Computed values

| formula | space group | system | theory | remark | anharmonic fundamental wavenumber without mode coupling [cm-1] | first overtone ν_02 (anharmonic) [cm-1] | anharmonic fundamental frequency with H replaced by D [cm-1] | ν(H)/ν(D) (anharmonic) | (ν_anh − ν_harm)/ν_harm [%] |
|---|---|---|---|---|---|---|---|---|---|
| 3C-SiC | F-43m, #216 | complex formed by a B atom occupying a Si lattice site and H in an interstitial position (B_Si–Hᵢ), 3C polytype, charge 0, C3v symmetry, local vibrational mode: the highest of 2, mainly a stretch of C-H | r2SCAN | the neighbours' giving way would lower it by roughly 1% | 3007 | 5952 | 2207 | 1.362 | -2.6 |